Computed values

According to MACE-MPA-0 (machine-learned potential), tetragonal Ti2AlSb3 in P-4m2, No. 115 has a formation energy from the elements of -0.4 eV/atom.
According to r2SCAN, hexagonal LaTlSSe in P-6m2, No. 187 has a computed E_gap of 2.0 eV.
At the LDA level, In5Ge in Cmmm shows a density of states within about 0.2 eV of the Fermi energy of 0.473 states/eV per atom.
According to PBEsol, tetragonal SrZrAu2 in P4/mmm, No. 123 has a Debye temperature from elastic constants of 186.6 K.
According to PBEsol, trigonal CuY2S3 in P-3m1, No. 164 (remark: without LO-TO splitting) has a highest phonon wavenumber at q = 0 (without LO–TO splitting) of 316 cm-1.
At the r2SCAN level, SrZn2O3 in Immm shows a static k value of 21.
At the PBEsol level, Mg3SnSe4 in P4/mmm (on the lattice of Mg3SnS4) shows a frequency of the lowest Γ-point optical mode (negative values denote imaginary frequencies) of 44.27 cm-1.
According to PBEsol, monoclinic Y2TaNbSe8 in C2, No. 5 has a density of states within about 0.4 eV of the Fermi energy of 0.143 states/eV per atom, a shear modulus (VRH average) of 28.09 GPa, a VRH Young's modulus of 74.09 GPa, a Poisson's ratio (Hill) of 0.319, a longitudinal sound velocity vl (polycrystalline) of 4.103 km s⁻¹ and a transverse wave speed cT in a polycrystalline solid of 2.116 km s⁻¹.
At the PBEsol level, rhombohedral In5PBi2Sb2 in R3m, No. 160 (remark: without LO-TO splitting) shows a highest phonon wavenumber at q = 0 (without LO–TO splitting) of 285 cm-1.
At the r2SCAN level, TiAu2Ga in P63/mmc (on the lattice of TiPt2Ga) shows a nearest-neighbor distance averaged over all atoms of 2.603 angstrom and an average of the 11 shortest interatomic distances from the Au site of 2.732 angstrom.
At the MACE-MPA-0 (machine-learned potential) level, CdHg2BeTe4 in I-4 shows a bulk modulus B0 of 38 GPa.
At the N12 level, tetragonal CdAl2S4 in P-42m, No. 111 shows a frequency of the lowest Γ-point optical mode (negative values denote imaginary frequencies) of 65.89 cm-1, an average ε∞ of 4.794, a n_avg (long-wavelength limit, mean over directions) of 2.189 and a refractive index difference ne − no of 0.009.
At the r2SCAN level, cubic Ba3MgO4 in Pm-3m, No. 221 shows a conduction-band effective mass of 0.30 mₑ.
According to r2SCAN+rVV10, tetragonal Mg4Mn4Si3Ge in I4mm, No. 107 (remark: not the ground state) has a cell volume per atom of 16 Å³/atom.
At the r2SCAN level, monoclinic Cs2CaCd2Se4 in C2/m, No. 12 (-3% biaxial strain in the (010) plane, other dimensions held) shows a frequency of the lowest Γ-point optical mode (negative values denote imaginary frequencies) of 49.24 cm-1, an average ε∞ of 4.870 and a n_avg (long-wavelength limit, mean over directions) of 2.207.
At the PET-OMat-S+D3(BJ) (machine-learned potential) level, triclinic NSe2O in P-1, No. 2 (at 2 GPa) shows a cell volume per atom of 16 Å³/atom.